r2SCAN+rVV10 predicts that AuAmBr₆ (space group No. 12) has an electron effective mass for density of states calculations of 6.5 m0, a N_C (300 K) of 4.1e+20 per cm³, an E(next same-spin CB) − E(lowest CB) of 0.03 eV, a valence-band hole effective mass of 14 m0, a hole DOS mass m_dh of 7.6 m0 and an effective density of states in the valence band at room temperature of 5.3e+20 per cm³.
r²SCAN predicts that CsRb2Al3F12 (space group R-3m) has a distance to the convex hull of 42 meV per atom, a crystal binding energy relative to isolated atoms of 4.92 eV atom⁻¹ and a density ρ of 3.73 g/cm^3.
r²SCAN gives Cu₃VTe₃S (space group No. 160) a magnitude of C_Q(S) of 6.04 MHz and a highest nuclear quadrupole resonance frequency of sulfur of 3.02 MHz.
r2SCAN+U predicts that MgFeInO4 (space group Imma) has a mean atoms-in-molecules (AIM) charge on Mg of 1.75 e, a mean atoms-in-molecules (AIM) charge on Fe of 1.86 e, a mean atoms-in-molecules (AIM) charge on In of 1.93 e and a mean atoms-in-molecules (AIM) charge on O of -1.39 e.